Formula & Space group & Case & Theory & Remark & Result \\
\hline
CaCu2GaGe & Imm2 & - & GGA-PBEsol & - & near-Fermi-level density of states (DOS, window half-width ≈ 0.2 eV) 0.397 states/eV per atom \\
titanium molybdenum nitride Ti₃MoN₂ & #12 & (100)-oriented surface, 8.5 Å slab & r²SCAN+SOC & - & near-Fermi-level density of states (DOS, window half-width ≈ 0.2 eV) 0.595 states/eV per atom \\
intermetallic Nb₈Pt & #139 & (110)-oriented surface, 13.7 Å slab & HSE & - & near-Fermi-level density of states (DOS, window half-width ≈ 0.2 eV) 0.762 states/eV per atom \\
intermetallic Cu₃Al & #194 & (0001)-oriented surface, 8.4 Å slab & r²SCAN+D3(BJ)-ATM & doubtful & near-Fermi-level density of states (DOS, window half-width ≈ 0.2 eV) 0.358 states/eV per atom \\
intermetallic SrMg₂Ag₂Sn₂ & #166 & (101̄0)-oriented surface, 6.8 Å slab & r²SCAN+D3(BJ) & - & near-Fermi-level density of states (DOS, window half-width ≈ 0.2 eV) 0.462 states/eV per atom \\
intermetallic AgCu₉ & #123 & (110)-oriented surface, 7.3 Å slab & GGA-PBEsol & - & near-Fermi-level density of states (DOS, window half-width ≈ 0.2 eV) 0.341 states/eV per atom \\
intermetallic Ta₃W₂Mo₃ & #71 & (010)-oriented surface, 6.7 Å slab & HSE & - & near-Fermi-level density of states (DOS, window half-width ≈ 0.2 eV) 0.683 states/eV per atom \\
intermetallic Y₃FeAg & - & (010) thin film, ~8 Å thick, indexed on the ordered crystal's axes, outermost Ag replaced by Cu & HSE & - & near-Fermi-level density of states (DOS, window half-width ≈ 0.2 eV) 0.647 states/eV per atom; spin polarisation of the electronic states near the Fermi level -5.70 %; largest atomic spin magnetic moment 2.572 μ_B \\
cobalt nickel silicide Co₂NiSi₃ & - & (112̄0) thin film, roughly 8 Å in thickness, a {110} face of the cubic parent, outermost cobalt substituted with iridium & HSE03+SOC & - & near-Fermi-level density of states (DOS, window half-width ≈ 0.2 eV) 0.320 states/eV per atom \\
Al & - & (101̄1) thin film, thickness ≈ 11 Å, Cu substituted for the outermost Al & optB86b-vdW & - & near-Fermi-level density of states (DOS, window half-width ≈ 0.2 eV) 0.375 states/eV per atom \\
Hf₄C₂SbAs & #187 & (112̄0)-oriented surface, 5.1 Å slab & r²SCAN & - & near-Fermi-level density of states (DOS, window half-width ≈ 0.2 eV) 0.318 states/eV per atom \\
hafnium copper germanide HfCuGe₂ & #129 & (101)-oriented surface, 3.5 Å slab & r²SCAN+SOC & - & near-Fermi-level density of states (DOS, window half-width ≈ 0.2 eV) 0.513 states/eV per atom \\
intermetallic MoCr₃Rh₄ & #139 & - & WC & not the ground state & near-Fermi-level density of states (DOS, window half-width ≈ 0.2 eV) 0.822 states/eV per atom; spin polarisation of the electronic states near the Fermi level 4.77 %; largest atomic spin magnetic moment 0.800 μ_B \\
intermetallic Y₄Sc₃ & #139 & (101)-oriented surface, 3.4 Å slab & optPBE-vdW & - & near-Fermi-level density of states (DOS, window half-width ≈ 0.2 eV) 3.399 states/eV per atom \\
intermetallic Fe₂PtNi & #139 & - & GGA-PBEsol & - & near-Fermi-level density of states (DOS, window half-width ≈ 0.2 eV) 0.627 states/eV per atom; average vF 4.304 10⁵ m/s; spin polarisation of the electronic states near the Fermi level -35.11 %; VRH shear modulus G 100.7 GPa; Hill Young's modulus EH 262.5 GPa; c11 292.1 GPa \\
intermetallic Cu₂Sn₃ & #167 & (0001)-oriented surface, 5.2 Å slab & r²SCAN & - & near-Fermi-level density of states (DOS, window half-width ≈ 0.2 eV) 0.424 states/eV per atom \\
intermetallic Ta₅WRu₄ & #123 & (101)-oriented surface, 9.4 Å slab & r²SCAN+SOC & - & near-Fermi-level density of states (DOS, window half-width ≈ 0.2 eV) 0.665 states/eV per atom \\
intermetallic Fe₅Ir & #65 & (100)-oriented surface, 4.0 Å slab & GGA-PBEsol & - & near-Fermi-level density of states (DOS, window half-width ≈ 0.2 eV) 1.106 states/eV per atom; spin polarisation of the electronic states near the Fermi level -17.82 %; largest atomic spin magnetic moment 2.824 μ_B \\
magnesium nickel indium germanide Mg₃NiIn₃Ge₂ & #189 & (101̄0)-oriented surface, 6.3 Å slab & HSE & - & near-Fermi-level density of states (DOS, window half-width ≈ 0.2 eV) 0.373 states/eV per atom \\
strontium gold germanide Sr₅Au₄Ge & #123 & (101)-oriented surface, 11.0 Å slab & r²SCAN+SOC & doubtful & near-Fermi-level density of states (DOS, window half-width ≈ 0.2 eV) 0.605 states/eV per atom \\
barium zinc aluminum germanide BaZn₂AlGe & #107 & (100)-oriented surface, 6.7 Å slab & r²SCAN & - & near-Fermi-level density of states (DOS, window half-width ≈ 0.2 eV) 0.392 states/eV per atom \\
intermetallic La₉Ga₄ & #87 & (101)-oriented surface, 9.3 Å slab & r²SCAN & - & near-Fermi-level density of states (DOS, window half-width ≈ 0.2 eV) 1.085 states/eV per atom \\
TiIrAl2 & I-4m2 & (100) surface, 11.7 Å film & MS-B86bl & - & near-Fermi-level density of states (DOS, window half-width ≈ 0.2 eV) 0.510 states/eV per atom \\
intermetallic Ba₂SrAg & #62 & (100)-oriented surface, 8.5 Å slab & r²SCAN & - & near-Fermi-level density of states (DOS, window half-width ≈ 0.2 eV) 1.220 states/eV per atom \\
intermetallic RhIn₂ & #140 & - & OFR2 & - & near-Fermi-level density of states (DOS, window half-width ≈ 0.2 eV) 0.491 states/eV per atom \\
intermetallic TaNb₂W₂Mo & #38 & (010)-oriented surface, 9.0 Å slab & GGA-PBEsol & - & near-Fermi-level density of states (DOS, window half-width ≈ 0.2 eV) 0.869 states/eV per atom \\
intermetallic ZrRhPdAl & #119 & (100)-oriented surface, 6.2 Å slab & SCAN+rVV10 & - & near-Fermi-level density of states (DOS, window half-width ≈ 0.2 eV) 0.677 states/eV per atom \\
intermetallic NbCu₂ & #191 & (101̄1)-oriented surface, 10.5 Å slab & r²SCAN & - & near-Fermi-level density of states (DOS, window half-width ≈ 0.2 eV) 0.442 states/eV per atom \\
intermetallic TiNi₄Cu₃ & #139 & - & MS1 & - & near-Fermi-level density of states (DOS, window half-width ≈ 0.2 eV) 0.652 states/eV per atom \\
intermetallic ZrIn₂Ga & #139 & (100)-oriented surface, 8.2 Å slab & r²SCAN+SOC & - & near-Fermi-level density of states (DOS, window half-width ≈ 0.2 eV) 0.722 states/eV per atom \\
intermetallic Pd₅Ag & #65 & (010)-oriented surface, 5.9 Å slab & rev-vdW-DF2 & doubtful & near-Fermi-level density of states (DOS, window half-width ≈ 0.2 eV) 1.567 states/eV per atom \\
nickel cobalt selenide NiCo₂Se₄ & #12 & - & DFT-LDA & - & near-Fermi-level density of states (DOS, window half-width ≈ 0.2 eV) 0.712 states/eV per atom \\